DFT results

AlOs (Pm-3m), vacancy-assisted lithium migration, substitutional on the Os site, paired with V_Os / DFT-r2SCAN / QTAIM (Bader) net atomic charge of Li at the saddle point: 0.83 e / Li magnetic moment at the saddle point: 0 μ_B / relaxation volume ΔV_rel at the transition state: 3.4 Å3 / shortest Li–Al separation in the transition-state geometry: 2.63 Å / shortest Li–Os separation in the transition-state geometry: 2.92 Å